Calculated properties

We ran PBEsol on HSE06 geometries on C incorporated on the N sublattice (C_{N}) in 2H-aluminum nitride (charge +1, spin 1, about C1 symmetry, nucleus: Al with 3 N at 1.86 to 1.89 Å and 1 C at 1.97 Å, 1.97 Å from the atom with the most spin) (remark: the sign means little, as η is near 1) and found that its quadrupole coupling eQVzz/h of ²⁷Al is -2.67 MHz. When Ge incorporated on the Al sublattice (Ge_{Al}) in sapphire (alumina) (charge -2, spin 1/2, about C3 symmetry, nucleus: Al with 6 O at 1.87 to 2.06 Å, 2.94 Å from the atom with the most spin) is calculated with PBEsol on HSE06 geometries (remark: this charge is never the stable one), the quadrupole coupling eQVzz/h of ²⁷Al is 3.79 MHz and the net spin on the atom (in its Voronoi cell) is 0.065 electrons.